First-principles data

According to DFT-r2SCAN, a Si dangling bond (backed by two Si and one O) with Al in place of the Si near the interface of HfO2/SiO2 on Si(001) (top interface SiO<sub>2</sub>/Si(001), no. 1, 0.6 Å on the Si side) (remark: one site in one model; not checked against measurements) has a passivation reaction energy (negative if exothermic) exchanging atoms with fcc Al and Si (Fermi level at mid-gap of Si) of -0.86 eV. According to DFT-r2SCAN, a Si dangling bond (backed by two Ge and one O) with Al in place of the Si near the interface of HfO2/SiO2 on Si0.75Ge0.25(001) strained to Si (0.4 Å into the Si0.75Ge0.25 from interface 4, the lower (001) face of Si0.75Ge0.25 against SiO2) (remark: one site in one model; not checked against measurements) has a passivation reaction energy (negative if exothermic) exchanging atoms with fcc Al and Si (Fermi level at mid-gap of Si0.75Ge0.25) of -0.71 eV.